DFT results

NH2NH adsorbed on the Mo(110) surface precovered with 3.6 × 10^14 Br atoms/cm², 1.12 nm² cell by rev-vdW-DF2 → shortest interfacial N–Mo bond, adsorbate N to surface Mo 2.12 Å, N–H bond length in the adsorbate 1.03 Å, d(N–N) in the adsorbate 1.46 Å